DFT results

formula	space group	case	method	remark	result
the gas-phase dissociation TiCl3(O2CH)⁻ → TiCl2(O2CH)⁻ + Cl	-	-	ωB97M-V//ωB97X-D3(BJ)	not checked against measurements; far from the other functionals	dissociation energy at 0 K 4.41 eV
c-silicon	-	Pt-C pair (Pt_{Si}–C_{Si}), charge -1, Cs but nearly C3v symmetry, local vibrational mode: the highest of 2	DFT-r2SCAN	-	fractional contribution of the defect's carbon atom to the kinetic energy of the mode 0.79; fraction of the mode's kinetic energy on a Si atom 1.94 Å from the defect's C atom 0.13; fraction of the mode's kinetic energy on a Si atom 1.93 Å from the defect's C atom (larger fraction of 2 such atoms) 0.04; lower of the kinetic energy distribution (KED) fractions for the 2 silicon atoms 1.93 Å from the defect's carbon 0.04; angular deviation from ⟨111⟩ of the motion of the carbon atom in the defect 21 degrees
cubic carbon (C)	Fd-3m, No. 227	interstitial C, charge -1, spin 1/2, about C2v symmetry, nucleus: C with 4 C at 1.41 to 1.58 Å, 1.41 Å from the atom with the most spin, mean of 2 alike	r²SCAN on HSE06 geometries	in a test radical the isotropic part was over 25% off the all-electron value	isotropic ¹³C hyperfine coupling constant -26.1 MHz; dipolar part of the ¹³C hyperfine interaction, (A∥ − A_iso)/2 -1.19 MHz
an O vacancy near the interface of amorphous Al2O3 on amorphous In3GaZn2O8	-	2.1 Å into the amorphous Al2O3 from interface 2, total charge +1, reaction: H in the O vacancy → the vacancy + H on a nearby anion	HISS	one path at one site in one model; the products have a lower arrangement; not checked against measurements	reverse activation energy 0.53 eV; reaction energy 2.58 eV
gallium antimonide-I	-	Ga-site Zn, 1E20 defects/cc, defect charge -1, free-carrier scattering off	PBEsol (partly with r²SCAN force constants) + T-matrix and Boltzmann transport	the same calculation in r2SCAN missed its lab check on dopants that give free carriers; the defect's scattering is probably a little low; the host's gap nearly or wholly closes in this functional	κ_lat at 300 K with the defect modeled as a pure force-constant perturbation 27.0 W/mK
reactant complex of the gas-phase reaction Ru(chd)(CO)2 + Si(OOH)(OSiH3)3 → RuH(OOSi(OSiH3)3)(chd)(CO)2	-	singlet; second reactant: a molecular model of a hydroperoxide; surface modeled: silica; chd: 1,3-cyclohexadiene	PBE0-D3(BJ)//ωB97X-D3(BJ)	not checked against measurements	H_rel (298 K, separated reactants as zero) -129.3 kJ/mol
4H-silicon carbide	P6_3mc, No. 186	C-site Cd, Wyckoff 2b site, 4-fold coordinated by Si, mean neighbour distance 1.88 Å	DFT-HSE06	-	closest cadmium–silicon distance, charge state +1 2.26 Å; Cd displacement from the ideal lattice site, charge state +1 0.11 Å; closest cadmium–silicon distance, charge state 0 2.26 Å; Cd displacement from the ideal lattice site, charge state 0 0.08 Å; closest cadmium–silicon distance, charge state -1 2.25 Å; Cd displacement from the ideal lattice site, charge state -1 0.06 Å
a 2-atom Pd cluster on monolayer h-BN	-	lowest form found, unreacted with the surface	r²SCAN+rVV10	this method missed its lab check	energy released per atom when isolated adatoms aggregate into the cluster (positive if exothermic) 0.27 eV; adatom detachment energy (one atom, final state an isolated adatom) 0.53 eV; E_b = (E_slab + n E_atom − E_cluster/slab)/n 1.56 eV
carbon interstitial at the coincident-site interface joining RuAl(110) to the Ti-terminated TiN(111) face	-	1 solute per 1.64 nm², 13:21 surface unit cell match, twist angle 11.3°, TiN strain 1.7% and -1.2%	RPBE	the same calculation in r2SCAN missed its lab check; an idealized interface, with no sites tried inside the TiN; the conductor would break within itself first	Rice-Wang strengthening energy per solute atom (positive = strengthening, negative = embrittling), solute remaining on the TiN surface 0.48 eV
N2 on clean Cu(111)	-	undissociated, 1.14 molecules/nm²	rev-vdW-DF2	-	shortest N(adsorbate)-Cu(surface) bond length 2.00 Å
amorphous InZnO_x (In/Zn = 1/3)	-	O atom (bonded to 1 In and 3 Zn at 1.95 to 2.25 Å), defect-free, melt-quenched sample 3	LAK on r²SCAN geometries	such values missed their lab check; a learned potential made the glass	NQCC C_Q for ¹⁷O -1.14 MHz
H atom adsorbed on bare InAs(110)	-	θ = 0.64 nm⁻²	r²SCAN+rVV10	-	Q_Bader(adsorbate), net -0.22 e; vacuum level shift upon adsorption -0.09 eV; adsorbate spin magnetic moment from Hirshfeld partitioning (absolute value) 0.00 Bohr magnetons